Calculated properties

Within BEEF-vdW, orthorhombic HfTiPt3Ni3 in Fmmm, #69 (remark: doubtful: it includes the strain energy of another functional's geometry) is found to have an energy of mixing ΔE_mix (reference states: Ti2Pt3Ni3 and Hf2Pt3Ni3, both in space group Pmmm) of 9.318 meV per atom.